## Si52N56H16 supercell representing Si-rich amorphous SiN:H with 13 at% H, reaction Si-H + HF → Si-F + H2 of one molecule with one Si-H bond, at one 1.49 Å bond picked for a low product, with the attacked Si bonded to 1 H and 3 N, and the leaving H to 1 Si, at the transition state
r2SCAN+rVV10 results
remark: the glass is a bond-switching model
wavenumber of the imaginary mode with the remaining glass immobilised: 571 cm⁻¹
distance between the attacked Si and the leaving H: 1.78 Å
Si–F distance (attacked atom to the molecule's F): 2.29 Å
distance d(F–H) between the molecule's F and the H being transferred: 1.38 Å
H–H distance between the leaving and transferred atoms: 0.85 Å

## wurtzite CdS (P6_3mc), C at the Cd position (C_Cd)
DFT-HSE06 results
zero-phonon line energy E_ZPL for capture of an electron by the defect with charge +2: 1.16 eV
E_rel (e⁻ capture at q = +2): 0.46 eV
mean phonon energy of the q → q − 1 electron-capture transition with q = +2: 30 meV
HR factor S, lower limit (e⁻ capture, charge state +2): 15.5
classical barrier for electron capture by multiphonon emission at a center of charge +2: 0.27 eV
emission peak energy for radiative electron capture in charge state +2: 0.70 eV

## non-crystalline In–Ga–Zn oxide with [In]:[Ga]:[Zn] = 2:1:1, 99 O atoms, defect-free, quenched sample 4
DFT-r2SCAN results
remark: not checked against measurements; a learned potential made the glass
mean initial-state O 1s BE shift of the 7 atoms with 3 In nearest neighbors (vs. the overall O mean): -0.29 eV
average initial-state chemical shift in O 1s binding energy for the 8 atoms coordinated to 3 In and 1 Ga, with respect to the mean over all oxygen atoms: 0.03 eV
average initial-state chemical shift in O 1s binding energy for the 5 atoms coordinated to 3 In and 1 Zn, with respect to the mean over all oxygen atoms: -0.04 eV
mean initial-state O 1s BE shift of the 7 atoms with 4 In nearest neighbors (vs. the overall O mean): -0.02 eV
average initial-state chemical shift in O 1s binding energy for the 6 atoms coordinated to 1 In and 2 Ga, with respect to the mean over all oxygen atoms: -0.12 eV
mean O 1s core-level binding-energy shift for the 3 sites with 1 In, 2 Ga and 1 Zn nearest neighbors (initial state, relative to the mean of all O sites): 0.68 eV

## CH3C(O)NCH on the (10-15) surface of ruthenium
rev-vdW-DF2 results
net Bader charge of the adsorbate: -0.81 e
ΔΦ (after minus before adsorption) at one adsorbate per 1.35 nm²: -0.43 eV
highest harmonic vibrational frequency of the adsorbate: 3064 cm⁻¹

## electron-induced dipolar dissociation of gaseous Co(SiH3)(CO)2 into Co(CO)2⁺ and SiH3⁻
PBE0-D3(BJ)//ωB97X-D3(BJ) results
remark: not checked against measurements; a ground state's spin is unsure
0 K thermochemical limit for the reaction: 7.46 eV

## isolated neutral Sb–Hg atom pair, lowest electronic state found, relative to the separate atoms
scalar-relativistic MP2 results
remark: not checked against measurements
energy relative to the separated atoms at R = 2.6 Å: 0.493 eV
energy relative to the separated atoms at R = 2.8 Å: 0.224 eV
energy relative to the separated atoms at R = 3 Å: 0.084 eV

## bare RuAl(110) surface, Br atom (bonded to Si, and to Ru of the surface; one of 2 alike) of intact adsorbed SiBr4, coverage 1.00 per nm²
r2SCAN+rVV10 results
remark: at best metastable, as a reacted form is lower
bromine–silicon bond length: 2.24 Å
Br–Ru bond length to the surface: 2.65 Å
height above the topmost non-hydrogen atom of the adsorbate-free surface: 2.7 Å

## wet-etch step in which aqueous F⁻ breaks the Si-O bond of the SiO2 cluster model SiF3-OSiF3, 3 further explicit waters, etchant at 1 mol/L, associative path
PBE0-D3(BJ)/SMD//B3LYP-D4 results
remark: this method missed its lab check
maximum Gibbs energy rise from the reactants or any minimum to a later transition state at 25 °C: 37.1 kJ/mol
lg(k/s⁻¹) per bond from Eyring theory at 25 °C and c(etchant) = 1 mol/L: 6.3